First-principles data

Q: What does PBEsol give for CdHg3Sn4S4 (Cm)?
A: The mean nearest-neighbour (NN) distance of mercury for a coordination number of 6 is 3.040 angstrom and the mean nearest-neighbour (NN) distance of cadmium for a coordination number of 6 is 3.021 angstrom.

Q: What does HSE06 give for ZnHgIn$_2$F$_{10}$ (P-1)?
A: The mean nearest-neighbour (NN) distance of mercury for a coordination number of 6 is 2.311 angstrom.